Mo atom dissolved interstitially in amorphous SrTiO₃, charge state +4, E_F at midgap, averaged over the lowest-energy site of each cell
functional: HSE06 on r2SCAN geometries
remark: not checked against measurements; a learned potential made the glass
solution energy relative to a free molybdenum atom: -6.54 eV

cubic OsAl (#221), aluminum-site indium (InAl), element-rich limits at μ_i = μ_i(pure element) or where a vacancy formation energy reaches zero, other compounds neglected
functional: optB86b-vdW on r2SCAN geometries
remark: not checked against measurements
defect formation energy of dissolved In, Os-rich chemical potentials, bulk In reference: 1.81 eV
defect formation energy of dissolved In, Al-rich chemical potentials, bulk In reference: 2.54 eV

cubic hafnium monocarbide (#225), hafnium-site germanium (GeHf), element-rich limits at μ_i = μ_i(pure element) or where a vacancy formation energy reaches zero, other compounds neglected
functional: optB86b-vdW on r2SCAN geometries
remark: not checked against measurements
defect formation energy of dissolved Ge, Hf-rich chemical potentials, bulk Ge reference: 5.93 eV
defect formation energy of dissolved Ge, C-rich chemical potentials, bulk Ge reference: 4.51 eV

TaC (Fm-3m), Ir on Ta's site
functional: DFT-r2SCAN
remark: not checked against measurements
heat of solution of iridium (references: bulk Ir and bulk Ta): 4.34 eV

NbN (P-6m2), Au on N's site, rich limits set by the pure elements or spontaneous vacancies, ignoring other compounds
functional: RPBE on r2SCAN geometries
remark: not checked against measurements
defect formation energy of dissolved Au, Nb-rich chemical potentials, bulk Au reference: 8.12 eV
defect formation energy of dissolved Au, N-rich chemical potentials, bulk Au reference: 10.03 eV

cubic zirconium mononitride (#225), zirconium-site germanium (GeZr)
functional: PBEsol on r2SCAN geometries
remark: not checked against measurements
heat of solution of germanium (references: bulk Ge and bulk Zr): 5.36 eV

cubic Mo₃Al (#223), molybdenum-site osmium (OsMo)
functional: PBEsol on r2SCAN geometries
remark: not checked against measurements
heat of solution of osmium (references: bulk Os and bulk Mo): 0.30 eV

TiSi₂O₆ with an amorphous structure, one Ar atom, lowest-energy interstitial site of one cell, centre 3.23 Å from the nearest pristine host atom, shortest contact with the host Ar···O 3.25 Å
functional: rev-vdW-DF2 on r2SCAN+rVV10 geometries
remark: not checked against measurements; a learned potential made the glass
E_sol (vs. free gas, < 0 if bound): -0.24 eV

tetragonal Ru₂Al₃ (#139), ruthenium-site rhodium (RhRu), element-rich limits at μ_i = μ_i(pure element) or where a vacancy formation energy reaches zero, other compounds neglected
functional: PBEsol on r2SCAN geometries
remark: not checked against measurements
defect formation energy of dissolved Rh, Ru-rich chemical potentials, bulk Rh reference: -0.83 eV
defect formation energy of dissolved Rh, Al-rich chemical potentials, bulk Rh reference: -2.51 eV

TaSi2 (P6222), V on Si's site
functional: PBEsol on r2SCAN geometries
remark: not checked against measurements
heat of solution of vanadium (references: bulk V and bulk Si): 1.55 eV

orthorhombic dinickel silicide (#62), one Br atom captured by the Ni monovacancy, lowest of the inequivalent Ni sites, Br surrounded by 9 Ni + 1 Si, one Si moved off its own site into a site of Ni, vacancy formation counted, Br sourced from HBr, H₂ given off, μ_Ni of the pure element
functional: RPBE on rescaled r2SCAN geometries
remark: not checked against measurements
E_sol (no ZPE): 6.15 eV
solution energy with zero-point vibrational energy (ZPVE) evaluated at the r2SCAN level: 6.15 eV

orthorhombic molybdenum hemicarbide (#60), carbon-site antimony (SbC), element-rich limits at μ_i = μ_i(pure element) or where a vacancy formation energy reaches zero, other compounds neglected
functional: RPBE on r2SCAN geometries
remark: not checked against measurements
defect formation energy of dissolved Sb, Mo-rich chemical potentials, bulk Sb reference: 6.59 eV
defect formation energy of dissolved Sb, C-rich chemical potentials, bulk Sb reference: 7.14 eV

tetragonal Ta₄N₅ (#87), interstitial gold atom (Auᵢ)
functional: PBEsol on r2SCAN geometries
remark: not checked against measurements; a lower, disordered structure isn't counted
solution energy of Au relative to bulk Au: 5.88 eV

hexagonal vanadium mononitride (#187), interstitial silicon atom (Siᵢ)
functional: optB86b-vdW on r2SCAN geometries
remark: not checked against measurements
solution energy of Si relative to bulk Si: 8.01 eV

cubic nickel disilicide (#225), nickel-site copper (CuNi)
functional: PBEsol on r2SCAN geometries
remark: not checked against measurements
heat of solution of copper (references: bulk Cu and bulk Ni): 1.90 eV

Ti atom dissolved interstitially in amorphous LaAlO₃, charge state +2, E_F at midgap, averaged over the lowest-energy site of each cell
functional: DD-PBE0 on r2SCAN geometries
remark: not checked against measurements; a learned potential made the glass
solution energy relative to a free titanium atom: -6.45 eV

cubic platinum dialuminide (#225), aluminum-site copper (CuAl), element-rich limits at μ_i = μ_i(pure element) or where a vacancy formation energy reaches zero, other compounds neglected
functional: optB86b-vdW on r2SCAN geometries
remark: not checked against measurements
defect formation energy of dissolved Cu, Pt-rich chemical potentials, bulk Cu reference: 0.03 eV
defect formation energy of dissolved Cu, Al-rich chemical potentials, bulk Cu reference: 1.36 eV

orthorhombic nickel monosilicide (#62), silicon-site lanthanum (LaSi), element-rich limits at μ_i = μ_i(pure element) or where a vacancy formation energy reaches zero, other compounds neglected
functional: optB86b-vdW on r2SCAN geometries
remark: not checked against measurements; may not be converged with the cell's size
defect formation energy of dissolved La, Ni-rich chemical potentials, bulk La reference: 1.33 eV
defect formation energy of dissolved La, Si-rich chemical potentials, bulk La reference: 2.31 eV

an extra La atom in amorphous Al3O3N, charge +3, Fermi level at mid-gap, mean over cells' lowest sites
functional: DD-PBE0 on r2SCAN geometries
remark: not checked against measurements; a learned potential made the glass
solution energy relative to a free lanthanum atom: -6.86 eV

hexagonal pentatitanium trisilicide (#193), titanium-site iridium (IrTi), lowest-energy inequivalent site, rich limits bounded by the elemental phases or spontaneous vacancy formation, competing compounds not considered
functional: DFT-r2SCAN
remark: not checked against measurements
defect formation energy of dissolved Ir, Ti-rich chemical potentials, bulk Ir reference: -0.04 eV
defect formation energy of dissolved Ir, Si-rich chemical potentials, bulk Ir reference: -1.35 eV

cubic nickel monoaluminide (#221), aluminum-site osmium (OsAl), element-rich limits at μ_i = μ_i(pure element) or where a vacancy formation energy reaches zero, other compounds neglected
functional: PBEsol on r2SCAN geometries
remark: not checked against measurements
defect formation energy of dissolved Os, Ni-rich chemical potentials, bulk Os reference: 1.25 eV
defect formation energy of dissolved Os, Al-rich chemical potentials, bulk Os reference: 2.37 eV

hexagonal tantalum mononitride (#187), tantalum-site antimony (SbTa)
functional: RPBE on r2SCAN geometries
remark: not checked against measurements
heat of solution of antimony (references: bulk Sb and bulk Ta): 5.52 eV

cubic titanium monocarbide (#225), one N atom captured by the C monovacancy, N coordinated by 6 Ti, vacancy formation energy included, N referenced to N₂ gas and removed C to elemental C
functional: DFT-r2SCAN
remark: not checked against measurements
E_sol (no ZPE): -2.22 eV
E_sol (with ZPE): -2.20 eV

Bi atom dissolved interstitially in amorphous W₂C, initial guess: largest voids, structure relaxed, mean across sites
functional: PBEsol on r2SCAN geometries
remark: not checked against measurements; a learned potential made the glass; an estimate, as the glass settled further at some sites
E_sol (ref. bulk Bi): 3.93 eV

MoN (Pnma), Sn on N's site, rich limits set by the pure elements or spontaneous vacancies, ignoring other compounds
functional: DFT-r2SCAN
remark: not checked against measurements; the perfect host can distort, which makes this less sure
defect formation energy of dissolved Sn, Mo-rich chemical potentials, bulk Sn reference: 8.48 eV
defect formation energy of dissolved Sn, N-rich chemical potentials, bulk Sn reference: 9.50 eV

hexagonal Ta₅N₆ (#193), interstitial rhenium atom (Reᵢ)
functional: optB86b-vdW on r2SCAN geometries
remark: not checked against measurements
solution energy of Re relative to bulk Re: 4.17 eV

tetragonal TiTaN₂ (#141), titanium-site manganese (MnTi), alloy with an ordered atomic arrangement
functional: RPBE on r2SCAN geometries
remark: not checked against measurements
heat of solution of manganese (references: bulk Mn and bulk Ti): 2.64 eV

orthorhombic titanium disilicide (#63), one Cl atom captured by the Ti monovacancy, Cl coordinated by 8 Si, vacancy formation energy included, Cl referenced to Cl₂ gas and removed Ti to elemental Ti
functional: DFT-r2SCAN
remark: not checked against measurements
E_sol (no ZPE): 5.99 eV
E_sol (with ZPE): 6.01 eV

Ni atom dissolved interstitially in amorphous GeO₂, charge state -1, E_F at midgap, averaged over the lowest-energy site of each cell
functional: DFT-r2SCAN
remark: not checked against measurements; a learned potential made the glass; charge or spin leaves the guest in some cells
E_sol (ref. bulk Ni): 2.95 eV
solution energy relative to a free nickel atom: -1.64 eV

orthorhombic iridium monosilicide (#62), interstitial rhodium atom (Rhᵢ)
functional: RPBE on r2SCAN geometries
remark: not checked against measurements; it pushes an atom of Ir off its site
solution energy of Rh relative to bulk Rh: 1.57 eV

hexagonal molybdenum monophosphide (#187), phosphorus-site gold (AuP), element-rich limits at μ_i = μ_i(pure element) or where a vacancy formation energy reaches zero, other compounds neglected
functional: RPBE on r2SCAN geometries
remark: not checked against measurements
defect formation energy of dissolved Au, Mo-rich chemical potentials, bulk Au reference: 2.09 eV
defect formation energy of dissolved Au, P-rich chemical potentials, bulk Au reference: 3.34 eV

orthorhombic zirconium disilicide (#63), zirconium-site titanium (TiZr)
functional: PBEsol on r2SCAN geometries
remark: not checked against measurements
heat of solution of titanium (references: bulk Ti and bulk Zr): 0.53 eV